Q: What does GFN1-xTB (tight binding) give for ordered Mo0.25W0.75Se3 (P4) (remark: doubtful: the cell and its end members may not have kept one structure)?
A: The excess enthalpy over a mechanical mixture of P4/ncc WSe3 and P4/ncc MoSe3 is -4.076 meV/atom.